Simulation summary

According to DFT (r2SCAN), an additional Cl atom in a-W36Si14N50 (averaged over cells) (remark: not checked against measurements; a cell of the glass isn't fully settled; a site's energy may be too low, if the glass itself settled; a most stable site has a host atom moved to another place, and a lower one may have been missed; a learned potential made the glass) has a zero-point correction to the solution energy at the most stable site from Cl2 gas of 0.03 eV. At the DFT (r2SCAN) level, an additional N atom in a-Ta50C25N25 (averaged over cells) (remark: not checked against measurements; a most stable site has a host atom moved to another place, and a lower one may have been missed; a cell of the glass isn't fully settled; a learned potential made the glass) shows a zero-point correction to the solution energy at the most stable site from N2 gas of 0.02 eV.